Calculated properties

Crystal  Symmetry  Theory  Compression modulus [GPa]
AgCMnY₂  P4/mmm, #123  DFT (r2SCAN)  92